Simulation summary

| Formula | Space group | Case | Functional | Remark | ΔE_f [eV] |
|---|---|---|---|---|---|
| O3-ScNaO2 | R-3m | neutral V_O center, 28-atom simulation cell, with respect to the elemental phases | PBE | doubtful: it includes the strain energy of another functional's geometry | 6.89 |
| rhombohedral ZnIn2S4 | R3m | neutral Zn-on-In antisite (4-fold site), 28-atom cell, from the pure elements | PET-OMat-S (machine-learned potential) | doubtful: it includes the strain energy of another functional's geometry | -0.45 |
| AlGaInSb2As | Pm | neutral Sb_Ga center (site 1 of 2), 24-atom simulation cell, with respect to the elemental phases | r2SCAN | doubtful | 1.87 |
| B2NAs | P-4m2 | neutral N vacancy, 32-atom cell, from the pure elements | PBE | - | 3.23 |
| NaKBr2F8 | I422 | neutral Li_i center, 24-atom simulation cell, with respect to the elemental phases | revPBE | doubtful: it includes the strain energy of another functional's geometry | -2.34 |
| Pb4TeSe3 | Pm-3m | neutral Cu_i center, 32-atom simulation cell, with respect to the elemental phases | PBEsol | - | 0.83 |
| Si4GeSn3 | R3m | neutral Sn-on-Si antisite (site 4 of 4), 32-atom cell, from the pure elements | PBEsol | - | 0.15 |
| Sn2SSe | Pmn2_1 | neutral V_Se center, 32-atom simulation cell, with respect to the elemental phases | rVV10 | - | 2.03 |
| Nb3CP2 | R32 | neutral V_P center, 24-atom simulation cell, with respect to the elemental phases | PBE | doubtful: it includes the strain energy of another functional's geometry | 2.69 |
| α-Ge3N4 | - | neutral V_N center (site 2 of 4), 28-atom cell, Ge-rich growth conditions | SevenNet-l3i5+D3(BJ) (machine-learned potential) | - | 1.64 |
| InScN2 | P-1 | neutral V_Sc center (site 2 of 2), 24-atom simulation cell, with respect to the elemental phases | PET-OMat-S (machine-learned potential) | - | 8.68 |
| Na3Cu5O4 | Cm | neutral Cu-on-Na antisite (10-fold site), 24-atom cell, from the pure elements | RPBE | doubtful: it includes the strain energy of another functional's geometry | 1.22 |